[DFT-PBEsol] Zr4N3 (space group No. 123): total magnetic moment per atom = 0.0 μB/atom